At the HSE level, Al on In's site next to C on O's site in bixbyite In2O3 (Ia-3) (in its lowest form at each charge) (remark: not checked against measurements) shows an ε(4+/2+) − Ev of 2.24 eV.
At the LAK + Landauer transport level, C (interstitial) at a grain boundary in NiAl (CsCl prototype, asymmetric Σ75, (3 4̄ 0)/(2 1̄1 10), 52.2°) (108 sites prescreened with a machine-learned potential, this one at rank 98 from the most stable, 0.81 solute atoms per square nanometre) (remark: the same calculation in r2SCAN missed its lab check on pure metals' clean boundaries; may depend on the cell's size; may not be converged) shows a solute-induced increase in specific grain boundary resistance of 0.131 fΩ m², an areal resistance of 0.909 fΩ m², a mean electron reflectance with the (3 4̄ 0) grain as the incident side of 48.1 %, a mean electron reflectance with the (2 1̄1 10) grain as the incident side of 48.6 % and a G/A (Landauer) of 0.5319 ×10¹⁵ S/m².
At the transition-state theory on rev-vdW-DF2//r2SCAN+rVV10 level, the reaction Ru(tmm)(CO)3 → Ru(tmm)(CO)2* + CO* (Ru(tmm)(CO)3 = tricarbonyl(trimethylenemethane)ruthenium) at a full inhibitor layer of pyrrole (bound by pyrrole → C4H4N* + ½ H2; 3.9 per nm²) on bare TiN(100) (1.78 nm² cell, gas at 10 Pa) (remark: not checked against measurements; from a constrained structure, not a true saddle; its electronic state is in doubt; the inhibitors move aside, over an unknown barrier; the product can fall back, so it assumes a further step that takes 1 s; with estimated vibrations) shows a log10 of the net rate per site in s⁻¹ at 150 °C, ignoring competing reactions of -22.8, a log10 of the net rate per site in s⁻¹ at 250 °C, ignoring competing reactions of -21.1 and a log10 of the net rate per site in s⁻¹ at 350 °C, ignoring competing reactions of -19.9.
At the RPBE//r2SCAN+rVV10 level, the reaction Co(HCOO)* + Cl* + HCOOH(g) → Co(HCOO)2* + HCl(g) at a top Co atom (originally bonded to 5 Cl) on CoCl₂ surface with (101̄4) orientation (1.49 nm² surface cell) (remark: not checked against measurements) shows a reaction energy for uptake of the ligand of 0.62 eV.
At the HSE level, interstitial Ca in diamond cubic Si (Fd-3m) (in its lowest form at each charge) shows a thermodynamic transition level ε(+2/+1) relative to the valence band maximum at a hydrostatic volumetric strain of -1.5% of 0.870 eV, a thermodynamic transition level ε(+2/+1) relative to the valence band maximum at a hydrostatic volumetric strain of +1.5% of 0.922 eV, an Ev-referenced +2/+1 charge-state transition energy at -2% biaxial strain in the (001) plane, most favourable orientation of 0.684 eV, an Ev-referenced +2/+1 charge-state transition energy at +2% biaxial strain in the (001) plane, most favourable orientation of 0.638 eV, a (+2/+1) charge transition level above the VBM at -1% strain under uniaxial stress along [110], most favorable defect orientation of 0.798 eV and a (+2/+1) charge transition level above the VBM at +1% strain under uniaxial stress along [110], most favorable defect orientation of 0.829 eV.
At the ωB97M-V//r2SCAN+rVV10 level, the ligand transfer O* + SOCl2 → O-SOCl* + Cl*, which hands Cl to a top Y atom (originally bonded to 5 O) on pristine bixbyite Y₂O₃(111) surface (1.94 nm² surface cell) (remark: not checked against measurements; a lower path may exist) shows a ΔE‡ relative to the adsorbed state of 0.63 eV, a transition-state energy relative to the separated reactants of -0.60 eV and an activation energy of the reverse reaction of 1.54 eV.
At the optB88-vdW//r2SCAN+rVV10 level, MoCl5 adsorbed on a full inhibitor layer of pyrrole (bound by pyrrole → C4H4N* + ½ H2; 4.6 per nm²), less one molecule per cell, on clean Mo(110) (1.54 nm² supercell) (remark: not checked against measurements; the inhibitors move aside, over an unknown barrier) shows a molecular adsorption energy (negative if bound) of -3.08 eV.
According to r²SCAN, SiO₂ (No. 152) (α-quartz phase, (0001) biaxial tension with equal in-plane strains, zero out-of-plane normal stress) has an in-plane Cauchy stress (σ1 + σ2)/2 under 14% biaxial strain of 16.2 GPa, an in-plane Cauchy stress (σ1 + σ2)/2 under 16% biaxial strain of 18.9 GPa, an in-plane Cauchy stress (σ1 + σ2)/2 under 18% biaxial strain of 21.8 GPa, an in-plane Cauchy stress (σ1 + σ2)/2 under 20% biaxial strain of 24.6 GPa, an in-plane Cauchy stress (σ1 + σ2)/2 under 22% biaxial strain of 27.5 GPa and an in-plane Cauchy stress (σ1 + σ2)/2 under 24% biaxial strain of 30.8 GPa.
At the ωB97M-V//ωB97X-D3(BJ) level, gaseous NbFCl2 (name: dichlorofluoroniobium) shows a Nb(4d) character of the attached electron's orbital at the anion's equilibrium geometry of 84 %, a F(2p) character of the attached electron's orbital at the anion's equilibrium geometry of 7 %, a portion of the geometry-optimised anion's extra-electron orbital falling outside the shells occupied in the free atoms of 5 % and an excess-electron orbital RMS radius (optimised anion) of 1.3 angstrom.
At the LAK ΔSCF on r2SCAN geometries level, an O atom (of a hydroxyl; neighbours Ga at 1.92 Å (which has 4 O), Zn at 2.01 Å (4 O), Zn at 2.18 Å (4 O); H at 0.985 Å; 0.98 Å from the defect) at interstitial H (charge +1; as a hydroxyl; nearest metals Ga at 2.4 Å, Zn at 2.5 Å, Ga at 2.7 Å, Ga at 2.8 Å and Zn at 2.8 Å) in amorphous Ga-Zn-O with Ga:Zn = 2:1 (remark: a learned potential made the glass; without the cell's charged background, about 0.2 eV higher per unit of positive charge) shows an O 1s chemical shift in binding energy, referenced to the average of all O sites in the defect-free film of 1.89 eV.
At the rev-vdW-DF2 level, TaHCp2 adsorbed on Si-terminated TaSi2(10-12) (remark: this method missed its lab check) shows a formation energy relative to Ta(s), CH₄(g) and H₂(g) of 9.33 eV.
According to rev-vdW-DF2//r2SCAN+rVV10, an inhibitor layer of pyridine (bound by pyridine → C5H4N* + ½ H2) on clean Cu(111) (1.48 nm² supercell) (remark: r2SCAN+rVV10 missed its lab check on layers' densities and losses) has a coverage-dependent reaction energy per added molecule (0 to 0.7 molecules per nm²) of -0.20 eV, a coverage-dependent reaction energy per added molecule (0.7 to 1.3 molecules per nm²) of -0.22 eV, a coverage-dependent reaction energy per added molecule (1.3 to 2 molecules per nm²) of -0.18 eV, a coverage-dependent reaction energy per added molecule (2 to 2.7 molecules per nm²) of -0.06 eV, a coverage-dependent reaction energy per added molecule (2.7 to 3.4 molecules per nm²) of -0.06 eV and a coverage-dependent reaction energy per added molecule (3.4 to 4 molecules per nm²) of -0.08 eV.
At the scalar-relativistic r2SCAN level, an isolated Ar⁰–In⁰ atom pair (lowest state found, V(r)/(Z_1Z_2e²/4πε_0r)) (remark: not checked against measurements) shows a screening function at r = 0.6 Å of 0.0444, a screening function at r = 0.7 Å of 0.0307, a screening function at r = 0.8 Å of 0.0212, a screening function at r = 0.9 Å of 0.0151, a screening function at r = 1 Å of 0.0111 and a screening function at r = 1.1 Å of 0.00834.
According to r2SCAN+rVV10, the reaction Si-N + H2O → Si-OH + H-N of one molecule with one Si-N bond in H-containing amorphous SiOCN (11 at.% H, simulated as Si₄₀O₄₀N₁₈C₁₀H₁₄) (at one 1.73 Å bond picked as typical, with the attacked Si bonded to 2 O, 1 N and 1 C, and the leaving N to 3 Si at angles of 116° and 118° to the bond, with the molecule beside it, before it reacts) (remark: the glass is a bond-switching model) has an internuclear distance r between the attacked silicon and the leaving nitrogen of 1.73 angstrom, a distance from the molecule-derived O to the attacked Si site of 3.93 angstrom, a separation of the migrating hydrogen from the molecule-derived oxygen of 0.97 angstrom and a distance between the leaving N and the transferred H of 4.20 angstrom.
At the scalar-relativistic ωB97M-V level, an isolated Br⁰–Tc⁰ atom pair (lowest state found, impact parameter b = 0, vs. Ecm) (remark: not checked against measurements) shows a distance of closest approach at 1000 eV of 0.636 angstrom and a distance of closest approach at 3000 eV of 0.4587 angstrom.
According to r²SCAN, an O atom (neighbours Ga at 1.93 Å (which has 4 O), Ga at 1.94 Å (4 O), Ga at 2.13 Å (4 O), Ga at 2.16 Å (4 O); 1.75 Å from the defect) at an O vacancy (charge +1; the missing O was bonded to 2 Ga and 2 Zn; nearest metals Ga at 2.0 Å, Ga at 2.1 Å, Zn at 2.5 Å, Zn at 2.7 Å and Ga at 3.1 Å) in amorphous Ga-Zn-O with Ga:Zn = 5:1 (remark: not checked against measurements; a learned potential made the glass; this form is never the stable one in HSE06) has a ¹⁷O isotropic hyperfine coupling constant of -235 MHz, a ¹⁷O HFC tensor principal value of least magnitude of -225 MHz, a ¹⁷O HFC tensor principal value of intermediate magnitude of -226 MHz and a largest-magnitude principal value of the ¹⁷O hyperfine tensor of -253 MHz.
According to r2SCAN+rVV10, monoclinic ZrO₂, space group P21/c, doped with aluminum (6.25% of cation sites) and containing 1.56% compensating oxygen vacancies (epitaxially strained to the (001) plane of the polar phase at 0% biaxial strain, in its own lowest-energy orientation, single Zr₃₀Al₂O₆₃ SQS) (remark: not checked against measurements) has a min(apc, bpc, cpc) of 5.044 angstrom, an intermediate pseudocubic lattice parameter of 5.257 angstrom and a max(apc, bpc, cpc) of 5.281 angstrom.
At the RPBE at r2SCAN's lattice level, N(O) in monoclinic Ga₂O₃ (charge -1, at a 4-fold site of O, Cs symmetry, local vibrational mode: the only one, mainly a stretch of Ga-N) (remark: its lab check passed, but had no case like this; may lie within the host's longitudinal optical band) shows a vibrational frequency in the harmonic approximation of 834 cm⁻¹.
At the LAK ΔSCF on r2SCAN geometries level, an O atom (bonded to 3 Al at 1.74 to 1.82 Å; 3.9 Å into the amorphous Al2O3 from the electrode's outer plane) in a stack of TiN(001)–amorphous Al₂O₃–TiN(001) junction (remark: atoms' shifts narrowly missed their lab check; one small model of the interface; the stack has a lower, rebuilt form; the oxide's binding energies are probably too high) shows an O 1s CEBE (zero at EF, scale calibrated to one measured line) of 532.87 eV.
According to rev-vdW-DF2, a vacancy of S in free-standing monolayer PdS2 (pentagonal) (remark: such values missed their lab check) has an ε(+/0) − Ev of -0.36 eV, an Ec − ε(+/0) of 1.66 eV, an ε(+1/0) vs. vacuum of -6.14 eV, an ε(0/−) − Ev of 1.45 eV, an Ec − ε(0/−) of -0.15 eV and an ε(0/-1) vs. vacuum of -4.33 eV.
According to harmonic transition-state theory on rev-vdW-DF2, the reaction SiBr3* → SiBr2* + Br* on Si-terminated tetragonal WSi2(112) (remark: this method missed its lab check on barriers; the saddle has no imaginary mode on a rigid slab; the saddle is mainly another motion than the bond's breaking) has a log10 of the forward rate constant in s⁻¹ at 200 °C of 11.1, a log10 of the forward rate constant in s⁻¹ at 300 °C of 11.3, a log10 of the forward rate constant in s⁻¹ at 400 °C of 11.4 and a log10 kb (s⁻¹ per site, unit coverages) at 300 °C of 6.7.
According to rev-vdW-DF2 with HSE06 band edges, Co(Ge) in zinc-blende Ge₀.₅Si₀.₅ (μi = μi(pure element) for every species) (remark: not checked against measurements) has a formation energy for EF in the middle of the band gap of 1.26 eV and a stable charge state q at midgap EF of -1 e.
According to LAK on r2SCAN geometries, an O atom (bonded to 2 In and 2 Zn; 3.68 Å from the defect) at interstitial H (charge +1; as a hydroxyl; nearest metals Ga at 2.5 Å, Zn at 2.6 Å, Zn at 2.6 Å, Zn at 2.7 Å and Zn at 2.7 Å) in amorphous indium gallium zinc oxide with an atomic ratio of In:Ga:Zn = 1:3:2 (remark: such values missed their lab check; a learned potential made the glass) has an oxygen-17 quadrupolar coupling C_Q of 2.41 MHz.
According to ωB97M-V/SMD//B3LYP-D4, Ge cluster model GeHF₂-GeH₃ undergoing Ge-Ge oxidation by HO₂⁻ in water (stepwise oxidation mechanism, 3 additional explicit waters, etchant concentration 1 mol/L) (remark: this method missed its lab check; no saddle was found, so a constrained structure stands in for it) has a relative electronic energy of TS1 (Ge–O bond forming, separated reactants = 0) of -27.1 kJ/mol.